Crystal  Space group  Case  Method  Remark  Isotropic ¹⁸³W hyperfine coupling a [MHz]
HfZrO4 (HZO)  Pc  vacancy–tungsten defect pair (V_O–W_Hf), polar orthorhombic phase, Hf and Zr in alternate (001) planes, charge 0, spin 1, on the O site with 2 Hf and 2 Zr at a mean 2.19 Å, about C1 symmetry, nucleus: W with 6 O at 2.07 to 2.17 Å, part of the defect and with the most spin  DD-PBE0 on HSE06 geometries  transition-metal guests' couplings missed their lab check; much of the isotropic part may be the PAW potential's error; the PAW potential made test molecules' isotropic parts too large; the orbital term is left out, and may be large; the isotropic part lacks core polarization  -171